Calculations on ⅔ CN + ⅓ P on the C face of 3C-SiC(111) at −1% strain with GGA-PBEsol (remark: counted from the hydrogen-terminated face) yield a Δ(surface stress) of -5.17 N/m.
With r²SCAN+rVV10, we obtain for ScAs2Te2 in R-3m a mean atomic volume of 26.4 A^3/atom.